{"compound": "La2Pd4Ga3Al", "space_group": "P-4m2", "system": "neutral Ga vacancy (4-fold site), 30-atom cell, from the pure elements", "method": "DFT (PBEsol)", "E_f [eV]": 1.9}
{"compound": "ScCoCuIn", "space_group": "#216", "system": "(110) surface, 4.4 Å film", "method": "DFT (PBEsol)", "surface formation energy [J/m²]": 1.3}
{"compound": "MgNb2Rh3", "space_group": "#123", "system": "(110) surface, 6.2 Å film", "method": "PET-OMAD-S (machine-learned potential)", "surface formation energy [J/m²]": 2.1}
{"compound": "HfGa2-type TiAl2", "system": "Zr(Ti) center, 1 in 8", "method": "DFT-LDA", "remark": "doubtful: it includes the strain energy of another functional's geometry", "substitution energy [eV]": -0.1}
{"compound": "Cu5Pd3Sn3", "space_group": "#8", "method": "r2SCAN meta-GGA", "average nearest-neighbor distance around Pd (CN = 12) [angstrom]": 2.778, "average nearest-neighbor distance around Cu (CN = 12) [angstrom]": 2.767}
{"compound": "Au5Cu2", "space_group": "#15", "method": "r2SCAN meta-GGA", "minimum nearest-neighbour distance [angstrom]": 2.681}
{"compound": "Sc6HfZrO2", "space_group": "#8", "method": "optPBE-vdW", "average volume per atom [Å3/atom]": 19}
{"compound": "Fr2LuAgBr6", "space_group": "#139", "system": "S(Br) center, 1 in 18", "method": "r2SCAN+D4", "substitution energy [eV]": 2.6}